Simulation summary

the sublimation Ag2(C10H19N2)2(s) → Ag2(C10H19N2)2(g) (C10H19N2 has SMILES CC(C)(C)N=C1CCC(C)(C)[N-]1) (molecular crystal, space group P21/c, 2 formula units per primitive cell) was studied in rev-vdW-DF2 (remark: this method missed its lab check on differences between like compounds), where its zero-point energy contribution to the sublimation enthalpy equals -0.7 kJ/mol.
solid Gd(thd)3(bipy) (molecular crystal, space group P-1, 2 formula units per primitive cell, hypothetical packing copied from the Dy analogue) was studied in rev-vdW-DF2 (remark: this method missed its lab check on differences between like compounds), where its zero-point energy contribution to the sublimation enthalpy equals -5.7 kJ/mol.